LaP4Y3 (space group I4/mmm), neutral La_Y (site 1 of 2), 32-atom simulation cell by DFT-PBE => electronic density of states near the Fermi level (within about 0.4 eV) 0.127 states/eV per atom
CdHgSeTe (11-20) (space group R3m), t_film = 4.6 Å by DFT-HSE06 => calculated band gap 2.3 eV
C2SiTa (space group P6_3mc) by DFT-PBE => calculated band gap 0.0 eV
CdHgBe2S4 (space group P3m1), (11-20) surface, 3.7 Å film by PBE0@PBE => E_vac − E_VBM 7.1 eV
alpha-aluminum fluoride, neutral V_Al, 32-atom simulation cell by DFT (LDA) => total magnetic moment per cell 3 μB, largest single-site spin moment (m_max) 0.320 μB
monoclinic GaInO3 (space group C2/m), Zn_Ga, doped with 25% zinc by PBEsol+D3(BJ)+U => total magnetic moment per cell 1 μB, largest single-site spin moment (m_max) 0.196 μB
HfTiS4 (space group Pc) by DFT-PBE => average electron effective mass 0.87 m_e
CuNi2Zn (110) (space group Fm-3m), t_film = 6.0 Å by DFT-PBE (remark: doubtful) => electronic density of states near the Fermi level (within about 0.2 eV) 0.613 states/eV per atom